r2SCAN predicts that a free-standing (111) slab, 2.45 nm thick, of CoSi₂ (space group Fm3̄m) (24 atomic layers, both faces Si-terminated and cut 0.77 Å above the next Co layer, 300 K, current along [10-1]) (remark: not checked against measurements) has a width-normalized ballistic conductance at ΔEF = -0.2 eV of 26.1 G₀/nm, a width-normalized ballistic conductance at ΔEF = -0.1 eV of 24.4 G₀/nm, a width-normalized ballistic conductance at ΔEF = +0.1 eV of 23.2 G₀/nm and a width-normalized ballistic conductance at ΔEF = +0.2 eV of 20.9 G₀/nm.
PBEsol on rescaled r2SCAN geometries gives a free-standing (110) slab, 0.21 nm thick, of AlRu (space group Pm3̄m) (1 atomic layer, 300 K, current along [1-10]) (remark: not checked against measurements) a width-normalized ballistic conductance at ΔEF = -0.2 eV of 5.34 G₀/nm, a width-normalized ballistic conductance at ΔEF = -0.1 eV of 5.16 G₀/nm, a width-normalized ballistic conductance at ΔEF = +0.1 eV of 4.70 G₀/nm and a width-normalized ballistic conductance at ΔEF = +0.2 eV of 4.39 G₀/nm.